Calculated properties

crystal	symmetry	functional	result
LaPdPt4	Cmmm	MVS	electronic DOS in a window of about ±0.2 eV centered on the Fermi energy 0.697 states/eV per atom
Sr2ZnCd3Ga2Si2	C2	DFT (LDA)	electronic DOS in a window of about ±0.2 eV centered on the Fermi energy 0.253 states/eV per atom
WZrS2Se2	P3m1	rVV10	electronic DOS in a window of about ±0.2 eV centered on the Fermi energy 0.311 states/eV per atom
NbBTe	R-3m	rVV10	electronic DOS in a window of about ±0.2 eV centered on the Fermi energy 0.192 states/eV per atom; G_VRH 49.23 GPa; E_Hill 120.4 GPa; elastic stiffness constant C11 235.8 GPa; elastic stiffness constant C12 60.17 GPa; elastic stiffness constant C13 20.61 GPa